{"compound": "NiAl", "space_group": "Pm-3m", "system": "silicon diffusion via vacancies, Si substituting for Ni together with an Ni vacancy as the initial state, whose lowest-energy solute-vacancy complex places Si on an Al site", "method": "DFT (r2SCAN)", "remark": "this method missed its lab check; an upper bound", "activation energy of diffusion at a fixed vacancy concentration [eV]": 1.97}
{"compound": "amorphous In-Ga-Zn oxide (In:Ga:Zn = 1:4:1)", "system": "O atom (bonded to 2 In and 2 Zn; to 2 In and 1 Zn without the defect; 3.49 Å from the defect) at interstitial H (charge -1; as a hydroxyl; nearest metals Zn at 2.7 Å, In at 2.7 Å, In at 3.1 Å, Zn at 3.2 Å and Ga at 3.3 Å)", "method": "DFT (r2SCAN)", "remark": "not checked against measurements; a learned potential made the glass; metals trap two of the electrons, and in HSE06 such forms are almost never as stable as charge +1; without the cell's charged background, about 0.2 eV higher per unit of positive charge; with the core hole its sign may differ", "initial-state O 1s binding-energy shift (relative to its element's mean in the defect-free film) [eV]": -0.26, "initial-state O 1s binding-energy shift (relative to the same atom without the defect) [eV]": 0.14}